DFT results

- RaSrPd2O6 [P3m1]: r2SCAN meta-GGA (remark: doubtful: the cell and its end members may not have kept one structure) energy relative to the composition-weighted average of RaPdO3 and SrPdO3 in their P63mc forms 17.37 meV atom⁻¹